Simulation summary

With r2SCAN+D4, we obtain for the (100) surface of BaMgO2 (space group P4/nmm) (11.8 Å film) a surface energy of 1.07 J/m2.

With BEEF-vdW, we obtain for W_Ta in Zn2PtTa (space group P4mm) (1 out of 8) (remark: doubtful: it includes the strain energy of another functional's geometry) a substitution energy of 0.66 eV.

With LDA, we obtain for Sb substituting for Te (site 3 of 3) in ZrMoSeTe3 (space group P3m1) (1 in 12) a density of states within about 0.4 eV of the Fermi level of 0.474 states/eV per atom.

With SCAN+rVV10, we obtain for Al3Ag4 (space group R3m) (remark: doubtful) a density of states within about 0.2 eV of the Fermi level of 0.317 states/eV per atom.

With PET-OMAD-S (machine-learned potential), we obtain for Pb2SnP2Se6 (space group P3) a bulk modulus of 37 GPa.

Calculations on a (100) slab of GaPd2Sr2 (space group C2/c) (d_slab = 9.8 Å) with MACE-MPA-0 (machine-learned potential) yield a surface energy of 0.54 J/m2.

With r²SCAN, we obtain for an ultrathin sheet of CrOCl (space group Pmmn) (thickness 1 layer) an ionization potential of 6.47 eV.

Calculations on an ultrathin sheet of LaHBr2 (space group P63/mmc) (thickness 1 layer) with rev-vdW-DF2 yield a formation energy of -1.78 eV/atom.

With LDA, we obtain for Va_O^× (2-fold site) in V2Mg2O7 (space group C2/m) (supercell size: 33 atoms) a net spin moment of the cell of 2 μB and a largest spin moment on one atom of 0.829 μB.

Calculations on gamma-MoC (space group P-6m2) with PBEsol yield a density of states within about 0.4 eV of the Fermi level of 0.231 states/eV per atom.

Calculations on Al_Hg in HgCd2Te3 (space group Cc) (1 out of 6) with HSE06 yield a theoretical widest gap near the Fermi level of 0.969 eV and a theoretical gap between filled and empty levels of 0.000 eV.

With LDA, we obtain for Ta substituting for Fe in bcc Fe (space group Im-3m) (12.5% Ta) a density of states within about 0.4 eV of the Fermi level of 0.692 states/eV per atom, a spin polarisation near the Fermi level of 0.62 %, a net spin moment of the cell of 14.43 μB and a largest spin moment on one atom of 2.571 μB.

Calculations on the (100) surface of CoPtCu2 (space group I4/mmm) (5.5 Å film) with AM05 yield a magnetic moment of 0.55 μB/atom.

With PET-MAD-S 1.6 (machine-learned potential), we obtain for SnScTe (space group P4/nmm) an elastic constant C44 of 31.34 GPa, a Poisson's ratio (Hill average) of 0.244, a longitudinal speed of sound in a polycrystal of 4.218 km/s, a transverse speed of sound in a polycrystal of 2.453 km/s and an elastic Debye temperature of 276.5 K.

Calculations on Li2MnBr5 (space group Cm) with HSE06 yield a theoretical widest gap near the Fermi level of 2.135 eV, a theoretical gap between filled and empty levels of 1.676 eV and a largest spin moment on one atom of 4.014 μB.

With optB88-vdW, we obtain for GaNi4Zr (space group F-43m) a density of states within about 0.4 eV of the Fermi level of 0.824 states/eV per atom.

With PBEsol, we obtain for Cu2CaSr3Sb2 (space group P-4m2) a bulk modulus of 36 GPa.

Calculations on a (100) slab of NiCo3SiGe (space group Pmn21) (d_slab = 7.4 Å) with PBEsol yield a density of states within about 0.2 eV of the Fermi level of 1.025 states/eV per atom, a spin polarisation near the Fermi level of -44.00 % and a largest spin moment on one atom of 1.209 μB.

With r²SCAN, we obtain for AmP (space group Fm-3m) a density of states within about 0.2 eV of the Fermi level of 1.549 states/eV per atom, a mean Fermi velocity of 1.870 10⁵ m/s, a spin polarisation near the Fermi level of 99.83 % and a largest spin moment on one atom of 6.181 μB.

With r²SCAN, we obtain for the (100) surface of CeRu2P2 (space group I4/mmm) (6.0 Å film) (remark: doubtful: the cell's symmetry or starting geometry may have kept it from a lower structure) a surface energy of 1.85 J/m2.

With HISS, we obtain for a slab model of the (100) surface of PtCo2Si2 (thickness: approx. 13 Å, indexing: ordered cell) a work function of 4.49 eV.

With HISS, we obtain for a neutral Ge vacancy (site 3 of 6) in SnGe6 (space group R-3m) (42-atom cell) a density of states within about 0.4 eV of the Fermi level of 0.113 states/eV per atom.

Calculations on a (100) slab of Pd4Sr2P3 (space group I-4m2) (d_slab = 8.4 Å) with r2SCAN+rVV10 yield a work function of 3.84 eV.

With PBEsol, we obtain for a (110) slab of Al5AuRu4 (space group P4/mmm) (d_slab = 8.6 Å) a density of states within about 0.2 eV of the Fermi level of 0.677 states/eV per atom.